Calculated properties

At the r²SCAN+rVV10 level, monoclinic RbAsS6 (Pc) (treated as non-magnetic) shows a crystal density of 2.64 g/cm³ and a cohesive energy of the solid of 3.15 eV/atom.

According to HSE06, cubic SnGeClF3 (P213) has a computed Eg^dir of 4.81 eV and a bandgap calculated with spin–orbit coupling (SOC) of 4.70 eV.

According to r²SCAN+rVV10, a (011)-oriented surface of orthorhombic GdSc22AlTe12S24 (Pmm2) (remark: may be polar) has an E_surf of 0.69 J/m2.

According to r2SCAN, cubic Y4Hg3F18 (I-43m) has a ΔEf of -3.40 eV/atom.

At the r²SCANh level, rhombohedral Ga15Al16Ge2As31 (R3m) shows a ΔEf of -0.52 eV/atom.

At the r²SCAN+rVV10 level, trigonal Li2Ga2C3 (P-3m1) shows a crystal density of 3.24 g/cm³, a signed distance to the hull of all other phases (positive above) of 55 meV atom⁻¹, a cohesive energy of the solid of 4.79 eV/atom and a N(EF) of 0.13 per eV per atom.

At the DD-r²SCANH with spin-orbit coupling level, Zn2Sb(BO3)3 (P-3c1) shows a computed VBM–CBM gap of 4.78 eV.

At the PBEsol level, a (0001)-oriented surface of corundum-type titanium(III) oxide (R-3c) shows an E_surf of 1.83 J/m2.

According to r2SCAN, Ca3MoO6 (P21/c) has a net magnetization of 0.00 μB per atom.

According to r2SCAN, AuReN2 (P63/mmc) has a ΔEf of -0.04 eV/atom.

At the r²SCAN+rVV10 level, tetragonal BaWS4 (I41/acd) shows an average volume per atom of 30.5 Å³ per atom.

According to r2SCAN, trigonal ThZnSi2 (P-3m1) has an average volume per atom of 20.4 Å³ per atom.